Formula & Space group & System & Functional & Remark & net spin moment [μ_B/atom] \\
\hline
MoFe2B4 & Immm & (001) surface, 12.5 Å film & GGA-PBEsol & - & 0.31 \\
B1 manganese(II) oxide & - & (001) surface, 6.7 Å thick layer & GGA-PBE & not the ground state & 2.44 \\